First-principles data

the (11-20) Si3Ge2Sn surface in P3m1, #156 (6.0 Å film with H-terminated surfaces) was studied in LDA, where its ionization energy equals 4.63 eV.
Within HSE06, HfWO5 in Pmm2 is found to have a calculated widest gap near the Fermi level of 0.939 eV and a calculated gap between filled and empty levels of 0.939 eV.
Within PBE, TiHf2N3 in I4/mmm, #139 is found to have a density of states within about 0.2 eV of the Fermi level of 0.340 states/eV per atom.
Within PBE, the neutral C interstitial (C_{i}) in fcc iridium (periodic cell with 27 atoms) is found to have a density of states within about 0.4 eV of the Fermi level of 0.933 states/eV per atom.